DFT results

When a single Bi atom adsorbed on Al(110) is calculated with r²SCAN+rVV10, the shortest distance to an Al atom at the transition state of the lowest-barrier hop is 2.73 Å, the vertical distance above the clean surface's outermost atom at the saddle of the minimum-barrier hop is 1.77 Å and the unsigned Hirshfeld spin moment of the adatom in the transition state for the easiest hop is 0.00 μB.